PET-OMat-S (machine-learned potential) run on FeCoB (#38), [100] axis strained by +3%, remaining dimensions unchanged finished: strain energy per atom = 9.542 meV per atom, uniaxial normal stress (compression negative) = 11.02 GPa
rev-vdW-DF2 run on BaPbSn2O6 (#38), +1.6% (001) biaxial strain finished: strain energy per atom = 5.857 meV per atom, average in-plane normal stress (+ tensile, − compressive) = 4.279 GPa
rev-vdW-DF2 run on SnGeSTe (#160), -1.2% (0001) biaxial strain finished: strain energy per atom = 1.883 meV per atom, average in-plane normal stress (+ tensile, − compressive) = -0.934 GPa
PET-OMat-S (machine-learned potential) run on IrHf2NbO8 (#35), +2.4% uniaxial strain parallel to [100] finished: strain energy per atom = 7.933 meV per atom, uniaxial normal stress (compression negative) = 8.476 GPa
LDA run on CuSn3O4 (P4mm), +4.5% biaxial strain in the (100) plane (remark: doubtful) finished: strain energy per atom = 13.94 meV per atom
GFN1-xTB (tight binding) run on ordered Si0.5Ge0.25Sn0.25 (#156), -1.5% (0001) biaxial strain finished: strain energy per atom = 4.898 meV per atom, average in-plane normal stress (+ tensile, − compressive) = -2.066 GPa
GFN1-xTB (tight binding) run on Ga3AlAs3Sb (#8), +1.6% uniaxial strain parallel to [001] finished: strain energy per atom = 1.419 meV per atom, uniaxial normal stress (compression negative) = 1.170 GPa
r2SCAN run on palladium diantimonide (PdSb2) (#15), -3.6% (001) biaxial strain finished: strain energy per atom = 25.18 meV per atom, average in-plane normal stress (+ tensile, − compressive) = -4.407 GPa
PET-OMAD-S (machine-learned potential) run on silicon carbide (SiC) (#186), +0.8% (0001) biaxial strain finished: strain energy per atom = 2.324 meV per atom, average in-plane normal stress (+ tensile, − compressive) = 4.429 GPa
MACE-MPA-0 (machine-learned potential) run on Fe3PtNi4 (P4/mmm), -0.5% uniaxial strain along [001] finished: strain energy per atom = 0.187 meV per atom, uniaxial normal stress (compression negative) = -1.007 GPa
MACE-MPA-0 (machine-learned potential) run on In2Al3As4Sb (R3m), +0.8% uniaxial strain along [11-20] finished: strain energy per atom = 0.348 meV per atom, uniaxial normal stress (compression negative) = 0.518 GPa
PBE run on HfZrTiGeO8 (#82), (001) plane strained biaxially by +3%, remaining dimensions unchanged finished: strain energy per atom = 29.81 meV per atom, average in-plane normal stress (+ tensile, − compressive) = 14.30 GPa
PET-OMAD-S (machine-learned potential) run on SnGa4Se7 (#7), +0.5% uniaxial strain parallel to [001] finished: strain energy per atom = 0.092 meV per atom, uniaxial normal stress (compression negative) = 0.225 GPa
GFN1-xTB (tight binding) run on fluorite-type cobalt disilicide (#225), (110) plane strained biaxially by +1.6%, remaining dimensions unchanged finished: strain energy per atom = 7.950 meV per atom, average in-plane normal stress (+ tensile, − compressive) = 5.443 GPa
PET-OMAD-S (machine-learned potential) run on Ge5C7 (Cm), -0.75% biaxial strain in the (010) plane finished: strain energy per atom = 0.899 meV per atom, average in-plane normal stress (+ tensile, − compressive) = -1.579 GPa
PBEsol run on In2GaAlSb4 (#115), +1.2% (001) biaxial strain finished: strain energy per atom = 1.868 meV per atom, average in-plane normal stress (+ tensile, − compressive) = 0.782 GPa
PET-OMat-S (machine-learned potential) run on FeNiP2Br2 (#6), -3.6% (001) biaxial strain (remark: doubtful: it relaxed to a cell whose proportions differ from the given one's by over 8%) finished: strain energy per atom = 13.57 meV per atom, average in-plane normal stress (+ tensile, − compressive) = -3.499 GPa
r2SCAN run on ZrSiS (P4/nmm), +1.6% uniaxial strain along [100] finished: strain energy per atom = 3.054 meV per atom, uniaxial normal stress (compression negative) = 3.595 GPa
PBEsol run on PbGe2Se3 (P-3m1), +1.6% biaxial strain in the (0001) plane finished: strain energy per atom = 3.372 meV per atom, average in-plane normal stress (+ tensile, − compressive) = 1.462 GPa
SevenNet-l3i5 (machine-learned potential) run on CoNiTe2 (#164), +2% uniaxial strain parallel to [0001] finished: strain energy per atom = 3.072 meV per atom, uniaxial normal stress (compression negative) = 2.669 GPa
rev-vdW-DF2 run on SnBi4Te7 (P-3m1), +3.6% biaxial strain in the (0001) plane, other dimensions held finished: strain energy per atom = 22.39 meV per atom, average in-plane normal stress (+ tensile, − compressive) = 2.683 GPa
r2SCAN run on zinc metastannate (ZnSnO3) (#12), +3.6% uniaxial strain parallel to [010] finished: strain energy per atom = 10.98 meV per atom, uniaxial normal stress (compression negative) = 7.937 GPa
PBEsol run on KAgBr2 (#164), +0.75% (0001) biaxial strain finished: strain energy per atom = 0.395 meV per atom, average in-plane normal stress (+ tensile, − compressive) = 0.335 GPa
PBEsol run on CuAu-ordered Al0.5Ga0.5N (#115), +1% (001) biaxial strain finished: strain energy per atom = 1.760 meV per atom, average in-plane normal stress (+ tensile, − compressive) = 2.535 GPa